Q: What does r2SCAN give for HfTe in Pnma, orthorhombic?
A: The average interband dielectric loss factor ε″ over the 800–2500 nm band is 22.

Task: estimate the r2SCAN result for PdAg5Zn6 in Immm.
Answer: average interband dielectric loss factor ε″ over the 800–2500 nm band 11

Q: What does r2SCAN give for PdZrAs in P6̄2m, hexagonal?
A: The average interband dielectric loss factor ε″ over the 800–2500 nm band is 22.

Q: What does r2SCAN give for Ga₅Mo in P6₃22, hexagonal?
A: The average interband dielectric loss factor ε″ over the 800–2500 nm band is 32.

Q: What does r2SCAN give for Ga₆Ru in Cmcm, orthorhombic?
A: The average interband dielectric loss factor ε″ over the 800–2500 nm band is 45.

Task: estimate the r2SCAN result for C40 VSi₂ in P6₄22, hexagonal.
Answer: average interband dielectric loss factor ε″ over the 800–2500 nm band 16

Q: What does r2SCAN give for IrRuSrAs₂ in I4̄m2, tetragonal?
A: The average interband dielectric loss factor ε″ over the 800–2500 nm band is 12.

Q: What does r2SCAN give for BaAu4Ga in C2/m?
A: The average interband dielectric loss factor ε″ over the 800–2500 nm band is 45.

Task: estimate the r2SCAN+rVV10 result for RhZr2Te4 in C2/m.
Answer: average interband dielectric loss factor ε″ over the 800–2500 nm band 29

Task: estimate the r2SCAN result for AgCrY₂C in P4/mmm, tetragonal.
Answer: average interband dielectric loss factor ε″ over the 800–2500 nm band 18

Q: What does r2SCAN give for MgIrZnSi in P63mc?
A: The average interband dielectric loss factor ε″ over the 800–2500 nm band is 8.7.

Task: estimate the r2SCAN result for IrTa₄C₂ in Cmcm, orthorhombic.
Answer: average interband dielectric loss factor ε″ over the 800–2500 nm band 43

Task: estimate the r2SCAN result for Au₃Ag₂Mg₂ in C2/m, monoclinic.
Answer: average interband dielectric loss factor ε″ over the 800–2500 nm band 46

Task: estimate the r2SCAN result for Ni₄TaTi in P4/mmm, tetragonal.
Answer: average interband dielectric loss factor ε″ over the 800–2500 nm band 18

Task: estimate the r2SCAN result for YIrO5 in C2/c.
Answer: average interband dielectric loss factor ε″ over the 800–2500 nm band 3.5

Q: What does r2SCAN give for SnAu₁₂Ag₃ in P4/mmm, tetragonal?
A: The average interband dielectric loss factor ε″ over the 800–2500 nm band is 29.

Task: estimate the r2SCAN result for Sc5Al2Sb in I4/mcm.
Answer: average interband dielectric loss factor ε″ over the 800–2500 nm band 35

Task: estimate the r2SCAN result for Al₁₀Ru₂Pr in Cmcm, orthorhombic.
Answer: average interband dielectric loss factor ε″ over the 800–2500 nm band 32

Q: What does r2SCAN+rVV10 give for Sn₂AuSe₄ in Cc, monoclinic?
A: The average interband dielectric loss factor ε″ over the 800–2500 nm band is 11.

Task: estimate the r2SCAN result for Ir₄TiY₂P₃ in P4̄m2, tetragonal.
Answer: average interband dielectric loss factor ε″ over the 800–2500 nm band 19

Task: estimate the r2SCAN result for Y2NiGe in P21/m.
Answer: average interband dielectric loss factor ε″ over the 800–2500 nm band 28

Q: What does r2SCAN give for CuSc₂B₆ in Pbam, orthorhombic?
A: The average interband dielectric loss factor ε″ over the 800–2500 nm band is 27.

Q: What does r2SCAN give for In₄Co₅Fe in P4/mmm, tetragonal?
A: The average interband dielectric loss factor ε″ over the 800–2500 nm band is 21.

Q: What does r2SCAN+rVV10 give for ordered Sn₃AsSe₁.₅S₀.₅ in C2/m, monoclinic?
A: The average interband dielectric loss factor ε″ over the 800–2500 nm band is 15.

Q: What does r2SCAN give for MgPd15Cu4 in P4/mmm?
A: The average interband dielectric loss factor ε″ over the 800–2500 nm band is 38.

Q: What does r2SCAN give for ZnSrGe in P6₃/mmc, hexagonal?
A: The average interband dielectric loss factor ε″ over the 800–2500 nm band is 8.8.

Task: estimate the r2SCAN result for In₅Ag₁₂Sr₂ in R3̄m, rhombohedral.
Answer: average interband dielectric loss factor ε″ over the 800–2500 nm band 65

Q: What does r2SCAN give for Ir₃TaLa₂ in R3̄m, rhombohedral?
A: The average interband dielectric loss factor ε″ over the 800–2500 nm band is 27.

Q: What does r2SCAN give for IrRh₃Nb₁₂ in Pmmm, orthorhombic?
A: The average interband dielectric loss factor ε″ over the 800–2500 nm band is 68.

Task: estimate the r2SCAN result for ZnAu₈Pd₂ in C2/m, monoclinic.
Answer: average interband dielectric loss factor ε″ over the 800–2500 nm band 14

Task: estimate the r2SCAN result for Pt₂ZnSe₃ in P3̄m1, trigonal.
Answer: average interband dielectric loss factor ε″ over the 800–2500 nm band 27

Q: What does r2SCAN give for PtPd₂Rh in P6₃/mmc, hexagonal?
A: The average interband dielectric loss factor ε″ over the 800–2500 nm band is 82.